monoclinic Pb$_{2}$ZnO$_{2}$Br$_{2}$ (space group C2/m) by DFT-LDA -> E$_{f}$ -1.37 eV/atom